Simulation summary

Crystal; Space group; Method; Mixing energy relative to AlVO4 and GaVO4 in the C2/m structure [meV per atom]
AlGaV2O8; Cm, monoclinic; r²SCAN+rVV10; 5.110